r2SCAN meta-GGA run on Ni₄La₃Si₄ [No. 71] finished: density of states within about 0.4 eV of the Fermi level = 0.725 states/eV per atom
DFT (PBE) run on Sn2Si5C2Ge5 [R3m], +2% uniaxial strain along [0001], other dimensions held finished: density of states within about 0.4 eV of the Fermi level = 0.130 states/eV per atom, energy relative to the unstrained cell = 4.376 meV/atom, uniaxial stress, positive in tension = 3.427 GPa
DFT (PBE) run on Si5GeP8 [Pm], +3% biaxial strain in the (010) plane, other dimensions held finished: density of states within about 0.4 eV of the Fermi level = 0.168 states/eV per atom, energy relative to the unstrained cell = 15.45 meV/atom, mean in-plane stress, positive in tension = 3.712 GPa
r2SCAN meta-GGA run on HfSi₅C₃Ge₃ [No. 6] finished: density of states within about 0.4 eV of the Fermi level = 0.265 states/eV per atom
r2SCAN meta-GGA run on Al₂AgCo [No. 123], no spin finished: density of states within about 0.4 eV of the Fermi level = 0.467 states/eV per atom
DFT (PBE) run on Co₆TiGe₆ [No. 191] finished: density of states within about 0.4 eV of the Fermi level = 0.826 states/eV per atom, spin polarisation near the Fermi level = -0.27 %, largest spin moment on one atom = 0.073 μB
PBEsol+U run on Ir₃TiO₈ [No. 12] finished: density of states within about 0.4 eV of the Fermi level = 0.424 states/eV per atom
DFT-LDA run on GaMg₁₄Ba [No. 38], -1% biaxial strain in the (010) plane finished: density of states within about 0.4 eV of the Fermi level = 0.473 states/eV per atom, energy relative to the unstrained cell = 0.732 meV/atom, mean in-plane stress, positive in tension = -0.595 GPa
revPBE run on NbTaTi₂Se₈ [No. 12] (remark: doubtful) finished: density of states within about 0.4 eV of the Fermi level = 0.531 states/eV per atom
DFT (PBE) run on W5Te8 [P-3m1] finished: density of states within about 0.4 eV of the Fermi level = 0.725 states/eV per atom
DFT (PBE) run on Cr2PCl [P4mm] finished: density of states within about 0.4 eV of the Fermi level = 0.708 states/eV per atom, largest spin moment on one atom = 0.983 μB
DFT (PBEsol) run on Re₃TiS₄Te₄ [No. 160] finished: density of states within about 0.4 eV of the Fermi level = 0.489 states/eV per atom
DFT (PBEsol) run on Ni₄CoSi₁₀ [No. 166], +2% uniaxial strain along [0001], other dimensions held finished: density of states within about 0.4 eV of the Fermi level = 0.242 states/eV per atom, energy relative to the unstrained cell = 4.503 meV/atom, uniaxial stress, positive in tension = 5.420 GPa
r2SCAN meta-GGA run on Ga₄As₂N₃Sb₃ [No. 8] (remark: doubtful) finished: density of states within about 0.4 eV of the Fermi level = 0.213 states/eV per atom
DFT (PBEsol) run on CoNi2GeSi2 [Pm], +1.5% biaxial strain in the (001) plane finished: density of states within about 0.4 eV of the Fermi level = 0.277 states/eV per atom, energy relative to the unstrained cell = 3.409 meV/atom, mean in-plane stress, positive in tension = 3.127 GPa
r2SCAN meta-GGA run on Mn5Pd [P-3m1], on the lattice of Co5Pd (remark: doubtful) finished: density of states within about 0.4 eV of the Fermi level = 1.294 states/eV per atom
DFT (PBEsol) run on Ti [Fm-3m] finished: density of states within about 0.4 eV of the Fermi level = 1.630 states/eV per atom, energy relative to the P6/mmm structure = 69.43 meV/atom
r2SCAN meta-GGA run on PdPt2Ni9 [P4/mmm] finished: density of states within about 0.4 eV of the Fermi level = 1.261 states/eV per atom, spin polarisation near the Fermi level = -74.48 %, largest spin moment on one atom = 0.877 μB
DFT (PBEsol) run on Nb₃TaO₈ [No. 47] finished: density of states within about 0.4 eV of the Fermi level = 0.463 states/eV per atom
r2SCAN meta-GGA run on MoSiC₂ [No. 160] finished: density of states within about 0.4 eV of the Fermi level = 0.441 states/eV per atom
DFT (PBEsol) run on MnPO4 [Cmcm] finished: density of states within about 0.4 eV of the Fermi level = 0.143 states/eV per atom, spin polarisation near the Fermi level = 99.92 %, largest spin moment on one atom = 3.192 μB
DFT (PBE) run on Fe₄NiMgO₈ [No. 160], +3.38% shear strain between [11-20] and [0001] (remark: doubtful) finished: density of states within about 0.4 eV of the Fermi level = 0.458 states/eV per atom, energy relative to the unstrained cell = 1.850 meV/atom
r²SCAN+rVV10 run on Al₆Ni₂PtRh₃ [No. 99], -2.25% biaxial strain in the (001) plane finished: density of states within about 0.4 eV of the Fermi level = 0.343 states/eV per atom, energy relative to the unstrained cell = 5.535 meV/atom, mean in-plane stress, positive in tension = -3.301 GPa
r2SCAN meta-GGA run on Ni₆ScAsP₃ [No. 187] finished: density of states within about 0.4 eV of the Fermi level = 0.515 states/eV per atom